Simulation summary

Sr5Sb2OTe (space group P4/mmm, tetragonal) by PBEsol → lowest zone-center optical phonon frequency (negative if imaginary) 37.71 cm⁻¹
Pb3S2Se (space group P-3m1) by PBEsol (remark: doubtful) → m_h* (harmonic average over directions) 0.118 m_0
Ba2MgH6 (space group Fm-3m) by vdW-DF3-opt2 → atomic volume 14.4 Å^3/atom
rhombohedral As2Te3, (0001)-plane biaxial strain: +1.6%, cell clamped out of plane by r2SCAN+D3(BJ) → calculated lowest direct bandgap 0.275 eV [observed: unstrained As2Te3 (C2/m): band gap = 1.0 eV (298 K)]
HfNb5 (space group Cmmm, orthorhombic) by PET-OMat-S (machine-learned potential) → G_VRH 16.23 GPa, Young's modulus E in the Hill approximation 46.95 GPa, ν (Hill average) 0.447, longitudinal wave velocity of the polycrystalline aggregate 4.224 km s⁻¹, speed of sound (shear waves, polycrystal) 1.313 km s⁻¹, elastic Debye temperature θ_D 167.1 K
SrCaBiI (space group R3m) by HSE06 → E_f -1.36 eV atom⁻¹
LuCuO2 (space group R-3m, rhombohedral), (10-10)-plane biaxial strain: +2%, cell clamped out of plane by B3PW91 → calculated electronic band gap 3.99 eV
Ga3P2As (space group P3m1, trigonal) by HSE06 → calculated electronic band gap 2.11 eV
LaCo2Ge2 (space group I4/mmm, tetragonal) by r2SCAN → resistivity ρ at 300 K 20.0 μΩ·cm
LiCuGa2Se4 (space group I-42m) by r2SCAN+D3(BJ)-ATM → E_f -0.79 eV atom⁻¹
CaInVF6 (space group P312, trigonal) by HSE06 (remark: without LO-TO splitting) → highest-frequency Γ mode without LO–TO splitting 504 cm⁻¹
RbLi7O4 (space group P-43m) by LDA (remark: doubtful: it includes the strain energy of another functional's geometry) → excess enthalpy over a mechanical mixture of Fm-3m Li2O and Fm-3m Rb2O 293.7 meV atom⁻¹
Mg7Se6Te (space group R3m, rhombohedral) by PBEsol → electron effective mass 0.18 m_0
NaAg4Cl5 (space group I4/mmm, tetragonal) by HSE06 → E_f -0.87 eV atom⁻¹
GdAlTe2 (space group P1, triclinic) by PBEsol → maximum phonon frequency at Γ (simulation cell) 296.0 cm⁻¹, largest atomic spin magnetic moment 6.966 μ_B
BiSCl (space group P3m1) by HSEsol → calculated electronic band gap 2.18 eV [observed: BiSCl (SbSI type, Pnma): band gap = 1.89 eV]
NaInS (space group Cmcm, orthorhombic) by PET-MAD-S 1.6 (machine-learned potential) → lowest zone-center optical phonon frequency (negative if imaginary) 56.32 cm⁻¹
In6PAs5 (space group C222, orthorhombic) by PBE0 → calculated electronic band gap 1.07 eV
A15 Mo3Ir by r2SCAN → atomic volume 15.3 Å^3/atom
SiGe (space group R-3m), +3% biaxial strain in the (11-20) plane by PET-OMat-S (machine-learned potential) → atomic volume 23.1 Å^3/atom
HgHfF6 (space group R-3, rhombohedral) by r2SCAN0 → calculated electronic band gap 7.01 eV
ZrSn2S2Se4 (space group P3m1, trigonal), +1.2% [0001] uniaxial strain by MACE-MPA-0+D3(BJ) (machine-learned potential) (remark: without LO-TO splitting) → highest-frequency Γ mode without LO–TO splitting 310 cm⁻¹
AgCu2I4 (space group P-42m, tetragonal), +2.4% equibiaxial strain in (001) by r2SCAN → strain component in the direction normal to (001) -3.457 %
Ta2MoN3 (space group R32, rhombohedral) by LDA (remark: doubtful: it includes the strain energy of another functional's geometry) → excess enthalpy over a mechanical mixture of P-6m2 MoN and P-6m2 TaN -6.557 meV atom⁻¹